Calculated properties

Q: What does ωB97M-V//ωB97X-D3(BJ) give for the gas-phase dissociation Mg(SiMe3)Cl → Mg(SiMe3) + Cl (remark: not checked against measurements)?
A: The 0 K bond dissociation energy is 4.96 eV.

Task: estimate the r²SCAN result for an O atom (bonded to 2 In and 2 Ga; 3.09 Å from the defect) at an O vacancy (charge +2; the missing O was bonded to 1 In, 1 Ga and 1 Zn; nearest metals Ga at 2.1 Å, Zn at 2.1 Å, In at 2.2 Å, Ga at 3.1 Å and Ga at 3.3 Å) in a-InGaZnO (In:Ga:Zn = 3:2:1) (remark: such values missed their lab check; a learned potential made the glass).
Answer: ¹⁷O quadrupole coupling constant (C_Q) 2.39 MHz and asymmetry parameter η of the electric field gradient tensor 0.59